DFT results

r2SCAN gives an O atom (bonded to 3 In and 1 Ga; 3.75 Å from the defect) at an O vacancy holding one H (charge -1; as H on metal; the missing O was bonded to 2 In, 1 Ga and 1 Zn; nearest metals Zn at 1.8 Å, In at 1.8 Å, Zn at 2.5 Å, In at 2.7 Å and In at 3.5 Å) in In-Ga-Zn oxide (amorphous, 4:1:1 metal atomic ratio) (remark: such values missed their lab check; a learned potential made the glass; it may ionize in a larger cell; metals trap two of the electrons, and in HSE06 such forms are almost never as stable as charge +1) an oxygen-17 quadrupolar coupling C_Q of -3.35 MHz and a quadrupolar asymmetry parameter η_Q of 0.44. DD-r²SCAN predicts that a selenium atom occupying an oxygen lattice site in α-Al2O3 [R-3c] (total spin moment of 0 μB in the +2 charge state and 1 μB in the +1 charge state) (remark: one charge is never the lowest (negative U); a lower electronic state was found; such values missed their lab check) has a vertical luminescence energy for conduction-band electron capture, initial defect charge +2 of 3.95 eV, a vertical absorption energy for exciting an electron from the defect at charge +1 to the conduction band of 9.37 eV, a vertical emission energy for recombination of a valence band hole with the defect in charge state +1 of 0.77 eV and a Franck-Condon photoionization energy for hole release from charge +2 of 6.20 eV. PBE0-D3(BJ)/SMD//B3LYP-D4 gives the breaking of the silicon–silicon bond in Si(SiH3)(SnH3)(OH)-SiH3 (a molecular model of SiGeSn) by the HF2⁻ ion in water (3 additional explicit H₂O, etchant at 1 mol L⁻¹, associative reaction path) (remark: this method missed its lab check; B3LYP-D4 and ωB97M-V disagree, so the saddle may be misplaced) an effective activation Gibbs energy at 25 °C (maximum rise above the lowest preceding minimum, reactants included) of 96.5 kJ mol⁻¹ and a base-10 logarithm of the per-bond Eyring rate in s⁻¹ at 25 °C and an etchant concentration of 1 mol L⁻¹ of -4.1. LDA on r²SCAN geometries gives the (111) CTB in InSb [F-43m] (rotation twin, 2% biaxial tensile strain in the plane) a change in electron potential energy across the fault in the direction of the cation face of 0.005 eV. harmonic transition-state theory on optB88-vdW//rev-vdW-DF2 predicts that the surface reaction Ta(CH3)3(NH3)Cl2* → Ta(CH3)3Cl2* + NH3* on the N termination of ε-phase TaN(10-11) (remark: the same calculation in rev-vdW-DF2 missed its lab check on barriers; the barrier may be far too high, as the path may not begin at the reactant's lowest pose) has a log10 k_f(200 °C) in s⁻¹ of 4.1, a log10 k_f(300 °C) in s⁻¹ of 5.9, a log10 k_f(400 °C) in s⁻¹ of 7.2 and a log₁₀(k_−1/s⁻¹), reverse step, per site with θ = 1 for each reacting adsorbate, T = 300 °C of -4.9. PBEsol ΔSCF on HSE06 geometries gives an O atom (bonded to 1 H at 0.97 Å and 2 Hf at 2.19 Å; bonded to the added H; 0.7 Å into the monoclinic HfO2 from the interface) at an O vacancy with added 2 H (charge +4; 1.6 Å into the monoclinic HfO2 from the interface) in a stack of layer of (001)-oriented m-HfO2 with an amorphous SiO2 underlayer (remark: atoms' shifts narrowly missed their lab check; one small model of the interface; the passivant doesn't stay bonded at the defect) an O 1s CLS vs. the same atom with the defect absent of 3.34 eV, an O 1s chemical shift due to initial-state effects, relative to the same atom in the defect-free system of 2.60 eV and a final-state component of the O 1s CLS vs. the same atom in the defect-free cell of 0.74 eV. ωB97M-V/SMD//B3LYP-D4 with 12 explicit outer waters gives the aqueous half-reaction [Fe(C3H4N2)(H2O)5]³⁺ + e⁻ ⇌ [Fe(C3H4N2)(H2O)5]²⁺ (ligand, in any protonation state: imidazole) (remark: the method's mean absolute error on like measurements is 0.19 V) a standard redox potential (vs. SHE) of 1.10 V. r²SCAN+rVV10 predicts that tricarbonyl(2,3-dimethylbutadiene)ruthenium adsorbed on a full inhibitor layer of 3-hexyne (bound by hexyne → C6H9* + ½ H2; 2.8 per nm²) on TiN(100) (clean surface) (in-plane cell area 1.78 nm²) (remark: not checked against measurements; its electronic state is in doubt) has an adsorption energy of the intact molecule, negative when bound of -0.66 eV. rev-vdW-DF2 gives Mo(N(CH3)2)2 adsorbed on Mo/N-terminated β-Mo2N(001) a net Bader charge of the adsorbate of -0.45 e, a work function change upon adsorption at one adsorbate per 1.08 nm² of -0.77 eV and a highest harmonic vibrational frequency of the adsorbate of 3012 1/cm. r2SCAN predicts that tungsten diffusing by the vacancy mechanism in Hf [P63/mmc] (substitutional on the Hf site, paired with V_Hf) (remark: this method missed its lab check on differences between solutes) has an activation energy of diffusion with equilibrium vacancies of 3.27 eV and an activation energy for diffusion with a frozen-in vacancy concentration of 0.75 eV. rev-vdW-DF2//r²SCAN+rVV10 gives the reaction O(g) → O(surface) on initially bare RuAl(110), after adsorbing 1.0 O per nm² (1.00 nm² cell) (remark: r2SCAN+rVV10 missed its lab check; r2SCAN+rVV10's magnetism here may be an artefact) a mean energy change of the reaction on going from zero to this coverage of -6.23 eV. ωB97M-V//ωB97X-D3(BJ) gives the gas-phase dissociative electron attachment e⁻ + BH2(NEt2) → BH2 + NEt2⁻ (remark: not checked against measurements) a 0 K thermochemical threshold energy of 4.97 eV. r²SCAN+rVV10 gives a free-standing cubic (P-43m) ZrO2(111) slab with 5 cation layers (at -1.5% biaxial strain, bare, held to its symmetry) (remark: not checked against measurements; keeps its phase only while its symmetry is held; the k-mesh can miss a band edge) an ionization energy at the positive polar face of 7.18 eV, an IP on the negative side of the polarization of 7.25 eV, an electron affinity of the positive polar surface of 2.96 eV, a χ (P⁻ surface) of 3.03 eV and a calculated E_gap (counting any surface states) of 4.22 eV. r²SCAN+rVV10 gives polar orthorhombic (Pca21) ZrO2 with V on 12.5% of the cation sites and compensating vacancies on 3.12% of the cation sites (stress-free, one quasi-random Zr27V4O64 cell, uniform polarization reversal with the polar and spacer layers swapping roles) (remark: not checked against measurements) a polarization switching barrier of 47.9 meV per formula unit, a ΔE between final and initial polarization states, E_final − E_initial, with dopants kept on their original sites of 26.1 meV per formula unit and a P_s = ΔP/2 along the c axis of 42.4 μC/cm². optB88-vdW on rev-vdW-DF2 geometries predicts that an ordered monolayer of the carboxylic acid C13H10O2 (R-COOH → RCOO* + ½ H2, R = biphenyl-4-yl) on adsorbate-free Ru(0001) surface (4.54 molecules/nm², 2 per cell) (remark: not checked against measurements; noisy by about 0.05 eV) has a substrate work function before coating of 5.32 eV. transition-state theory on ωB97M-V//r²SCAN+rVV10 gives the reaction N-H* + SiHCl3 → N-SiHCl2* + HCl on amorphous Si3N4 surface with 4.3 NH2 nm⁻² and 4.3 NH nm⁻² (in-plane cell area 1.16 nm², pressure of the gas 10 Pa) (remark: not checked against measurements; its edge-sharing tetrahedra may be unusually reactive; one patch of a glass that a learned potential made; the adsorbed by-product has given its proton to another atom; the slab has a lower form) an Arrhenius activation energy for product desorption into the gas phase at 250 °C of 0.63 eV and a base-10 logarithm of the product desorption rate constant in s⁻¹ at 250 °C of 10.4. harmonic transition-state theory on optB88-vdW//rev-vdW-DF2 gives H atom transfer from adsorbed CH2CN to the Si-terminated NiSi2(111) surface, leaving CHCN* (remark: the same calculation in rev-vdW-DF2 missed its lab check on barriers) a log10 k_f(200 °C) in s⁻¹ of 1.2, a log10 k_f(300 °C) in s⁻¹ of 3.2, a log10 k_f(400 °C) in s⁻¹ of 4.6 and a log₁₀(k_−1/s⁻¹), reverse step, per site with θ = 1 for each reacting adsorbate, T = 300 °C of 4.9. HSE06 ΔSCF on r²SCAN+rVV10 geometries predicts that a surface Al atom (bonded to 3 N, and to N of the adsorbate; level with the adsorbate-free surface's top heavy atom; one of 3 alike) beside the adsorbed product of the step Hf(NMe2)4 → Hf(NMe2)3* + NMe2* on pristine AlN (10-10) facet (1.08 nm⁻² coverage) (remark: its lab check passed, but had no case like this; the product may have lower forms) has an Al 2p3/2 core-level shift with respect to the substrate line of 0.45 eV. harmonic transition-state theory on RPBE//rev-vdW-DF2 gives the dissociation step *Mo(PF2)2(PF3) → *Mo(PF2)2 + *PF3 on the (110) facet of Mo (remark: a ligand is bound by another atom than usual; the saddle is mainly another motion than the bond's breaking; a reactant or product has no intact minimum; further bonds break past the saddle) a log10 k_f(200 °C) in s⁻¹ of 12.1, a log10 k_f(300 °C) in s⁻¹ of 12.2 and a log10 k_f(400 °C) in s⁻¹ of 12.3. rev-vdW-DF2//r²SCAN+rVV10 predicts that HfCl4 adsorbed on a full inhibitor layer of trimethoxy(propyl)silane (bound by Si(nPr)(OMe)3 + H* → SiC5H13O2* + CH4O; 2.8 per nm²), less one molecule per cell, on a-SiO2 (4.1 OH/nm²) (in-plane cell area 1.45 nm²) (remark: not checked against measurements; one patch of a glass that a learned potential made; the slab has a lower form) has an adsorption energy of the intact molecule, negative when bound of -1.04 eV. scalar-relativistic CCSD(T) predicts that the Si + P system (two neutral atoms in free space) (lowest state found, referenced to the free atoms) (remark: not checked against measurements) has a V(r = 0.4 Å) of 1032.2 eV, a V(r = 0.45 Å) of 780.0 eV, a V(r = 0.5 Å) of 574.0 eV, a V(r = 0.6 Å) of 324.8 eV, a V(r = 0.7 Å) of 196.4 eV and a V(r = 0.8 Å) of 125.7 eV. optB88-vdW//rev-vdW-DF2 predicts that the dissociation of adsorbed CH3 into adsorbed CH2 and H on Co(0001) (remark: the same calculation in rev-vdW-DF2 missed its lab check) has a reaction barrier measured from the adsorbed reactant of 0.70 eV. r²SCAN+rVV10 predicts that Al-doped monoclinic HfO2 (P21/c) with Al on 6.25% of cation sites and charge-compensating vacancies on 1.56% of O sites (epitaxially strained to the (111) plane of the polar phase at -1% biaxial strain, in its own lowest-energy orientation, single Hf30Al2O63 SQS) (remark: the monoclinic phase is strongly distorted) has an average transverse effective charge Z*_T of Al of 3.24 e, an average transverse effective charge Z*_T of Hf of 5.13 e and an average transverse effective charge Z*_T of O of -2.54 e. DD-RSH-CAM predicts that the lithium interstitial in HfO2 [Pca21] has a minimum Li–O interatomic distance in charge state +1 of 1.76 Å. optB88-vdW//rev-vdW-DF2 gives atomic H adsorbed on Ru/Si-terminated RuSi(110) (CsCl structure) (slab cell with a surface area of 0.97 nm²) (remark: not checked against measurements) a ΔE_f per adsorbate at 14.4 nm^-2 vs. H2(g), mean of -0.10 eV and a ΔE_f per adsorbate at 16.5 nm^-2 vs. H2(g), mean of -0.08 eV. PBEsol on HSE06 geometries predicts that the carbon self-interstitial in 4H-SiC (4H polytype, charge -1, spin 1/2, about Cs symmetry, nucleus: Si with 4 C at 1.78 to 1.90 Å, 1.78 Å from the atom with the most spin, the lower in isotropic coupling's size of 2 such) has an integrated spin magnetization in the atom's Voronoi volume of 0.014 electrons. transition-state theory on ωB97M(2)//PBE0-D3(BJ) gives the gas-phase reaction BiH2(OH) → BiH + H2O (remark: not checked against measurements; the products need a change of spin) a lg(k∞/s⁻¹) at T = 200 °C of -4.2, a lg(k∞/s⁻¹) at T = 300 °C of -1.1 and a lg(k∞/s⁻¹) at T = 400 °C of 1.1. scalar-relativistic PBE0 predicts that the Ne + Al system (two neutral atoms in free space) (lowest electronic state found, head-on collision, vs. center-of-mass energy) (remark: not checked against measurements) has an apsis of the collision at 1 eV of 1.894 Å, an apsis of the collision at 3 eV of 1.539 Å, an apsis of the collision at 10 eV of 1.235 Å, an apsis of the collision at 30 eV of 1.006 Å, an apsis of the collision at 100 eV of 0.776 Å and an apsis of the collision at 300 eV of 0.534 Å. HSE06 on r²SCAN+rVV10 geometries predicts that monoclinic (P21/c) ZrO2 with Ca on 3.12% of the cation sites and compensating vacancies on 1.56% of the O sites (clamped to the polar phase's (111) plane at +2% biaxial strain, in its own lowest orientation, one quasi-random Zr31CaO63 cell) (remark: not checked against measurements) has an energy difference from the polar Pca2_1 film, E − E_film(Pca2_1) of -11.2 meV per formula unit. HSE06 on r²SCAN geometries gives a Ga atom (bonded to 4 O at 1.82 to 1.89 Å) in non-crystalline Ga-Zn oxide of metal composition Ga:Zn = 1:2 (non-defective cell, melt-quench realization 2) (remark: such values missed their lab check; a learned potential made the glass) a ⁷¹Ga quadrupolar coupling constant C_Q of -11.4 MHz. B3LYP-D4/C-PCM gives the second intermediate in the aqueous cleavage of the Ge-O bond of GeCl2(OH)-OGeH3 (a cluster model of GeO2) by H2O2 (keeping its O-O bond) (3 further explicit waters, etchant at 1 mol/L, associative path; at this point: adduct) a Ge–O_LG distance (LG: leaving group) of 1.935 Å. r2SCAN gives an oxygen-site vacancy in ordered Hf0.5Zr0.5O2 [Pc] (O site, 2 Hf + 2 Zr neighbours at a mean 2.19 Å, net moment 1 μB at charge +1 and 0 μB at charge 0, metastable form at charge +1) (remark: such energies were too low in their lab check) a vertical luminescence energy for conduction-band electron capture, initial defect charge +1 of 0.53 eV and a vertical absorption energy for exciting an electron from the defect at charge 0 to the conduction band of 2.31 eV.